Computed values

| Formula | Symmetry | Theory | Result | measured |
|---|---|---|---|---|
| chalcopyrite LiInTe2 | I-42d | r2SCAN+rVV10 | density 4.77 g cm⁻³; signed distance to the hull of all other phases (positive above) -33 meV per atom; cohesive energy of the solid 3.05 eV per atom | density = 4.87 g/cm³ (tetragonal) |
| BaMn₂As₂ | I4/mmm, tetragonal | r2SCAN | density 5.64 g cm⁻³; signed distance to the hull of all other phases (positive above) -183 meV per atom; cohesive energy of the solid 3.84 eV per atom | - |
| NbSi₂ | Cmcm, orthorhombic | r2SCAN | density 5.50 g cm⁻³; signed distance to the hull of all other phases (positive above) 136 meV per atom; cohesive energy of the solid 5.65 eV per atom; D(EF) 0.38 per eV per atom | NbSi2 (C40, P6222): density = 5.72 g/cm³ (X-ray density) |
| CuIn₂AsSe₂ | I4̄m2, tetragonal | r2SCAN+rVV10 | density 5.71 g cm⁻³; signed distance to the hull of all other phases (positive above) 9 meV per atom; cohesive energy of the solid 3.45 eV per atom | - |
| NaMg₄Sn₂ | P4₂/mnm, tetragonal | r2SCAN | density 3.28 g cm⁻³; cohesive energy of the solid 2.25 eV per atom; D(EF) 0.236 per eV per atom | - |
| Y₂SbTe | P4/mmm, tetragonal | r2SCAN | density 6.00 g cm⁻³; signed distance to the hull of all other phases (positive above) 7 meV per atom; cohesive energy of the solid 4.77 eV per atom; D(EF) 0.36 per eV per atom | - |
| Gd₃CuO₆ | Cmmm, orthorhombic | r2SCAN+U | density 7.35 g cm⁻³; signed distance to the hull of all other phases (positive above) 70 meV per atom | - |
| Y4GeS3 | Pm-3m | r2SCAN | density 4.89 g cm⁻³; signed distance to the hull of all other phases (positive above) 9 meV per atom; cohesive energy of the solid 5.68 eV per atom; D(EF) 0.30 per eV per atom | - |
| Mg₄In₃ | Immm, orthorhombic | r2SCAN | density 4.63 g cm⁻³; signed distance to the hull of all other phases (positive above) 9 meV per atom; cohesive energy of the solid 2.13 eV per atom; D(EF) 0.37 per eV per atom | - |
| TmSbO4 | P-1 | r2SCAN | density 8.09 g cm⁻³; signed distance to the hull of all other phases (positive above) -93 meV per atom | - |
| In₂TeO₆ | P321, trigonal | r2SCAN | density 6.76 g cm⁻³; signed distance to the hull of all other phases (positive above) -96 meV per atom; cohesive energy of the solid 4.26 eV per atom | - |
| Y4BS3 | Cmmm | PBEsol | density 4.77 g cm⁻³; signed distance to the hull of all other phases (positive above) 28 meV per atom; D(EF) 0.31 per eV per atom | - |
| RhBiSb | P2₁/c, monoclinic | vdW-DF-cx | density 10.37 g cm⁻³; signed distance to the hull of all other phases (positive above) 1 meV per atom; D(EF) 0.12 per eV per atom | - |
| TiWCu | P4/nmm, tetragonal | LDA | density 11.75 g cm⁻³; signed distance to the hull of all other phases (positive above) -9 meV per atom; D(EF) 0.53 per eV per atom | - |
| CaNb₃O₆ | Immm, orthorhombic | r2SCAN+rVV10 | density 5.70 g cm⁻³; signed distance to the hull of all other phases (positive above) 9 meV per atom; cohesive energy of the solid 6.87 eV per atom | - |
| CdAlBiTe | R3m, rhombohedral | r2SCAN | density 5.90 g cm⁻³; signed distance to the hull of all other phases (positive above) 2 meV per atom; cohesive energy of the solid 2.59 eV per atom | - |
| 2H-MoTe2 | P63/mmc | rev-vdW-DF2 | density 7.66 g cm⁻³; signed distance to the hull of all other phases (positive above) -77 meV per atom | density = 7.7 g/cm³ (hexagonal, 298 K) |
| SrIn5 | P6/mmm | r2SCAN | density 6.59 g cm⁻³; signed distance to the hull of all other phases (positive above) 42 meV per atom; cohesive energy of the solid 2.60 eV per atom; D(EF) 0.47 per eV per atom | - |
| CuAl2-type FeGe₂ | - | r2SCAN | density 7.77 g cm⁻³; signed distance to the hull of all other phases (positive above) 130 meV per atom; cohesive energy of the solid 4.05 eV per atom; D(EF) 0.15 per eV per atom | density = 7.7 g/cm³ (tetragonal) |
| CaAg₂S₂ | P3̄m1, trigonal | r2SCAN | density 5.13 g cm⁻³; signed distance to the hull of all other phases (positive above) 21 meV per atom; cohesive energy of the solid 3.78 eV per atom | - |
| Y₃AlN | Pm3̄m, cubic | r2SCAN | density 4.71 g cm⁻³; signed distance to the hull of all other phases (positive above) -74 meV per atom; cohesive energy of the solid 5.21 eV per atom; D(EF) 0.40 per eV per atom | - |
| Na₂Au | I4/mcm, tetragonal | r2SCAN | density 5.40 g cm⁻³; signed distance to the hull of all other phases (positive above) -13 meV per atom; cohesive energy of the solid 2.14 eV per atom; D(EF) 0.29 per eV per atom | - |
| Sc₃Ge₄ | Cmcm, orthorhombic | PBEsol | density 5.46 g cm⁻³; signed distance to the hull of all other phases (positive above) 22 meV per atom; D(EF) 0.33 per eV per atom | - |
| double perovskite La₂MgZrO₆ | - | r2SCAN+U | density 6.13 g cm⁻³; signed distance to the hull of all other phases (positive above) 4 meV per atom | - |
| InTe | Pm3̄m, cubic | r2SCAN+rVV10 | density 7.17 g cm⁻³; signed distance to the hull of all other phases (positive above) 322 meV per atom; cohesive energy of the solid 2.69 eV per atom; D(EF) 0.58 per eV per atom | InTe (tetragonal, I4/mcm): density = 6.29 g/cm³ |
| cubic Laves phase SrPd₂ | Fd3̄m, cubic | r2SCAN | density 8.23 g cm⁻³; signed distance to the hull of all other phases (positive above) -63 meV per atom; cohesive energy of the solid 3.99 eV per atom; D(EF) 0.32 per eV per atom | density = 8.474 g/cm³ (Cu2Mg type (C15)) |
| BiOS | I4/mmm, tetragonal | r2SCAN+rVV10 | density 7.64 g cm⁻³; signed distance to the hull of all other phases (positive above) 81 meV per atom; cohesive energy of the solid 3.75 eV per atom | - |
| In | I4/mmm | PBEsol | density 7.45 g cm⁻³; signed distance to the hull of all other phases (positive above) 0 meV per atom; D(EF) 0.42 per eV per atom | density = 7.31 g/cm³ (distorted ccp) |
| In5Bi3 | I4/mcm | r2SCAN+rVV10 | density 8.85 g cm⁻³; signed distance to the hull of all other phases (positive above) 54 meV per atom; cohesive energy of the solid 2.58 eV per atom; D(EF) 0.49 per eV per atom | - |
| LiMnVO₄ | Cmcm, orthorhombic | r2SCAN+U | density 3.71 g cm⁻³; signed distance to the hull of all other phases (positive above) -5 meV per atom | - |
| MgCo₂O₄ | Fd3̄m, cubic | r2SCAN | density 5.19 g cm⁻³; signed distance to the hull of all other phases (positive above) -30 meV per atom; cohesive energy of the solid 5.03 eV per atom | - |
| VSCl | I-4m2 | r2SCAN | density 3.24 g cm⁻³; signed distance to the hull of all other phases (positive above) 17 meV per atom; cohesive energy of the solid 4.38 eV per atom | - |